Simulation summary

SCAN+rVV10 gives Ge3ZrO8 [P-42m] a volume of 10.1 Å³/atom.
PET-OMat-S (machine-learned potential) gives SnNiFe [F-43m] a volume of 16.7 Å³/atom.